Simulation summary

first transition structure for solution-phase (water) oxidation of the Cd–Se linkage of Cd(OH)(H₂O)₂–SeH, a cluster model of CdSe, by H₂O₂, 3 further explicit waters, etchant at 1 mol/L, multistep oxidation; at this point: Cd-O forms and 2 H transfers
functional: B3LYP-D4/C-PCM
Cd-Se distance (bond to the leaving group): 2.582 Å
magnitude of the imaginary frequency: 630 cm-1
Cd-O distance (forming bond): 2.687 Å
angle between the forming bond and the bond to the leaving group: 88 degrees